First-principles data

When ZrVZn [#74] is calculated with r2SCAN (remark: doubtful: it includes the strain energy of another functional's geometry), the alloy formation enthalpy from the Fd-3m parent compounds ZrV2 and ZrZn2 is 1.718 meV per atom.